PBEsol gives Ta₈CN₇ (space group Pm, no. 6) an E_f of -0.81 eV/atom.

optB88-vdW predicts that Mg₅ZnO₆ (space group P6̄m2, no. 187) has a cell volume per atom of 11.6 Å³ per atom.

HSEsol gives a two-dimensional (2D) nanosheet of MoSeTe (remark: doubtful) an ionization potential (IP) of 5.22 eV.

r2SCAN gives Ti₆TaVC₄ (space group Cm, no. 8) (at p = 3 GPa) a cell volume per atom of 12.8 Å³ per atom.

PBE gives TaNbRu5Pt (space group Pmm2) (-1% biaxial strain in the (001) plane) a N(E) within ~0.2 eV of E_F of 0.979 states/eV per atom, an elastic strain energy of 4.255 meV atom⁻¹ and an average in-plane stress (tensile positive) of -4.346 GPa.

PBEsol predicts that CdHgS₂ (space group P4̄m2, no. 115) (ε_biax = -2.25% in the (001) plane) has a lowest optical phonon frequency at Γ (imaginary shown as negative) of 29.32 cm-1.

Experimentally, unstrained Ta2O5 (phase not stated) has a density of 8.311 g/cm³. PBEsol predicts that Ta2O5 (space group Pmm2) (-1.5% uniaxial strain along [010]) has a lattice constant a of 3.834 Å, a cell parameter along the b axis of 7.200 Å, a lattice constant c of 6.228 Å, a ρ of 8.535 g/cm^3, a mean nearest-neighbour distance of 1.933 Å and a distance from oxygen to the closest atom in its first coordination shell of 1.926 Å.

PBE+U predicts that KTlCoO2 (space group C2/c) has a cell volume per atom of 25.8 Å³ per atom.